Calculated properties

Crystal; System; Functional; Remark; Packing density with the lower energy per molecule (2.25 vs. 3.38) [molecules/nm²]
bare monoclinic ZrO2(-111); ordered monolayer of the carboxylic acid C7H5F9O2 (R-COOH → RCOO* + H*, R = 1H,1H,2H,2H-perfluorohexyl, H* on a surface anion); optB88-vdW on rev-vdW-DF2 geometries; this kind of calculation missed its lab check; 2.25